[r²SCAN] cubic silver tetracyanoborate (AgBC4N4) [P-43m], Zn dopant on a N site, substituted fraction x = 1/16 (remark: doubtful): maximum spin magnetic moment on a single atom = 0.742 μB
[rVV10] monoclinic Te4VZr [P2/m], 2D form, 1-layer: maximum spin magnetic moment on a single atom = 1.549 μB
[r²SCAN+D3(BJ)] triclinic AsNbO4 [P-1], neutral antisite Nb on the As sublattice, calculated in a cell of 36 atoms (remark: doubtful): maximum spin magnetic moment on a single atom = 0.588 μB
[HSE06+D3(BJ)] monoclinic ordered VSnS2.5Se1.5 [Cm], 2D form, N = 2 layers (remark: doubtful: the cells may be in different spin or electronic states, so their differences needn't come from the stated change): maximum spin magnetic moment on a single atom = 1.720 μB